Relaxed structures from a DFT study of F2 adsorbed on α-cristobalite SiO2(101) with 4.9 F per nm²

They can include metastable forms and reference structures, such as a clean host or a free molecule. Learned potentials proposed many of the starting structures, and made any amorphous part.

A slab (F10H8O56Si32), relaxed in r2SCAN+rVV10 with the first 40 atoms held:
106
Lattice="12.8567 0 0 -2.0524 12.6918 0 0 0 25" pbc="T T F"
H 7.08 2.814 5
H 3.353 5.987 5
H -0.375 9.16 5
H 8.755 12.333 5
H 1.73 0.184 5.474
H 10.859 3.357 5.474
H 7.132 6.53 5.474
H 3.405 9.703 5.474
O 5.86 1.102 6.332
O 2.133 4.275 6.332
O 11.262 7.448 6.332
O 7.535 10.621 6.332
Si 6.589 2.542 6.355
Si 2.862 5.715 6.355
Si -0.866 8.888 6.355
Si 8.264 12.061 6.355
Si 2.254 0.294 6.843
O 9.267 0.518 6.773
Si 11.383 3.467 6.843
O 5.539 3.691 6.773
Si 7.656 6.64 6.843
O 1.812 6.864 6.773
Si 3.929 9.813 6.843
O 10.941 10.037 6.773
O 0 2.816 6.898
O 9.129 5.989 6.898
O 5.402 9.162 6.898
O 1.675 12.335 6.898
Si 5.232 0.017 7.345
O 2.383 1.84 7.29
Si 1.505 3.19 7.345
O 11.512 5.013 7.29
Si 10.634 6.363 7.345
O 7.785 8.186 7.29
Si 6.907 9.536 7.345
O 4.058 11.358 7.29
O 7.806 2.577 7.414
O 4.078 5.75 7.414
O 0.351 8.923 7.414
O 9.48 12.096 7.414
Si 9.103 1.718 7.844
Si 5.376 4.892 7.845
Si 1.649 8.064 7.844
Si 10.779 11.237 7.847
O 10.408 2.673 7.866
O 6.68 5.847 7.865
O 2.953 9.019 7.865
O -0.775 12.193 7.864
O 5.262 0.649 8.832
O 1.539 3.823 8.832
O 10.663 6.991 8.834
O 6.937 10.165 8.833
O 8.893 1.125 9.328
O 5.176 4.298 9.33
O 1.445 7.463 9.326
O 10.591 10.64 9.333
Si 4.701 0.379 10.32
O 0.211 2.133 10.306
Si 0.972 3.557 10.318
O 9.353 5.301 10.331
Si 10.106 6.731 10.325
O 5.629 8.466 10.32
Si 6.376 9.899 10.322
O 1.899 11.64 10.312
O 3.66 1.542 10.727
O -0.062 4.727 10.72
O 9.072 7.902 10.725
O 5.335 11.062 10.724
Si 9.502 1.285 10.817
Si 5.78 4.458 10.822
Si 2.057 7.627 10.814
Si -1.669 10.816 10.828
O 10.969 0.618 10.881
O 7.249 3.794 10.899
O 3.524 6.96 10.888
O -0.201 10.152 10.928
O 9.654 2.841 11.224
O 5.929 6.013 11.231
O 2.209 9.184 11.208
O -1.527 12.378 11.21
Si 12.475 1.008 11.295
Si 8.758 4.172 11.313
Si 5.031 7.343 11.307
Si 1.319 10.518 11.31
O 5.91 0.414 11.387
O 2.179 3.582 11.388
O 11.318 6.768 11.389
O 7.586 9.938 11.388
O 8.516 0.521 11.834
Si 3.491 2.743 11.793
O 4.787 3.694 11.833
Si -0.23 5.922 11.793
O 1.069 6.87 11.835
Si 8.9 9.1 11.794
O 10.191 10.058 11.839
Si 5.167 12.261 11.794
F 12.5 1.577 12.76
F 8.8 4.724 12.784
F 5.066 7.906 12.774
F 1.41 11.068 12.779
F 3.292 2.151 13.231
F -0.433 5.323 13.226
F 8.7 8.502 13.229
F 4.965 11.665 13.227
F 1.697 0.109 14.12
F -1.185 11.675 14.106
